DFT results

[HSE06] Cd3HgS2Se2 (No. 160): formation energy per atom = -0.64 eV per atom
[rVV10] Ta2NbVN4 (Pmm2): formation energy per atom = -1.16 eV per atom
[SevenNet-l3i5+D3(BJ) (machine-learned potential)] LaI3 (Cmcm): formation energy per atom = -1.89 eV per atom [measured: formation enthalpy = -167.4 kcal/mol (298 K)]
[PBEsol] LiNaMoO4 (I-4): formation energy per atom = -2.08 eV per atom